Calculated properties

At the PBEsol ΔSCF on HSE06 geometries level, an O atom (bonded to 2 Zr at 2.02 to 2.06 Å and 1 Hf at 2.20 Å; 2.0 Å from the defect's centre; 3.5 Å into the amorphous Hf0.5Zr0.5O2 from the interface) at an O vacancy (charge 0; 2.7 Å into the amorphous Hf0.5Zr0.5O2 from the interface) in a stack of amorphous Hf0.5Zr0.5O2 film on amorphous SiO2 (remark: atoms' shifts narrowly missed their lab check; one small model of the interface) shows a defect-induced shift in the O 1s binding energy of the same atom of 0.21 eV, an O 1s initial-state shift referenced to the same atom without the defect of 0.33 eV and a screening part of the defect-induced O 1s core-level shift (same atom, with vs. without the defect) of -0.12 eV.

At the DFT-HSE06 level, Re on Ti's site in tetragonal SrTiO3 (I4/mcm) (net spin 0 μB at charge +3 and 1 μB at charge +2) (remark: depends on the cell's size; may include a distortion of the host itself; such values missed their lab check) shows an energy released on relaxing charge state +3 from the equilibrium geometry of charge state +2 to its own of 0.96 eV, a Huang–Rhys S of the final charge state +3 after a vertical transition at the geometry of charge state +2 of 18, an effective phonon energy ħΩ in charge state +3, along the +3/+2 configuration coordinate of 44 meV, an energy released on relaxing charge state +2 from the equilibrium geometry of charge state +3 to its own of 0.94 eV, a Huang–Rhys S of the final charge state +2 after a vertical transition at the geometry of charge state +3 of 18 and an effective phonon energy ħΩ in charge state +2, along the +3/+2 configuration coordinate of 43 meV.

At the optB88-vdW on rev-vdW-DF2 geometries level, an ordered monolayer of the carboxylic acid C12H22O2 (R-COOH → RCOO* + H*, R = undec-10-enyl, H* on a surface anion) on bare wurtzite ZnO(10-10) (remark: this kind of calculation missed its lab check) shows a most stable coverage by energy per molecule (among 2.98, 3.98 and 4.47) of 2.98 molecules/nm².

According to rev-vdW-DF2//r²SCAN+rVV10, the reaction La* + BF3(g) → [1 B in La's place]* + LaF3(g) at a top La atom (originally bonded to 6 O) on unfunctionalized hexagonal La2O3(0001) (1.20 nm^2 surface supercell) (remark: not checked against measurements) has a reaction energy for the conversion step of 1.40 eV.